- Hf₂VC₃ (P2₁/m): DFT (PBE) ΔHf -0.8 eV/atom
- Li₂MnVO₅ (P4/nmm): PBE+U ΔHf -2.2 eV/atom
- Hf3InN4 (Pm-3m): DFT (PBEsol) ΔHf -1.3 eV/atom
- MnFe (P4/mmm): SevenNet-0 (machine-learned potential) ΔHf 0.0 eV/atom